[DD-r2SCANH] silver bismuth tungstate [C2/m, No. 12], neutral H_i, 24 atoms per supercell (remark: doubtful): theoretical widest gap near the Fermi level = 2.345 eV
[PBEsol] AlB2-type scandium diboride, Pb_Sc, site fraction 1/8: density of states within about 0.4 eV of the Fermi level = 0.312 states/eV per atom
[r2SCAN] Cu2HgSiS2Se2 (1 1 0) [Fmm2, No. 42], d_slab = 5.6 Å: mean distance to the nearest neighbour = 2.234 Å, distance between the film's outermost nuclei = 6.378 Å, shortest distance between two atoms = 2.057 Å
[sX-LDA] Pb3Sn2S3Se2 [I4mm], (110) surface, 11.8 Å film: theoretical band gap = 1.41 eV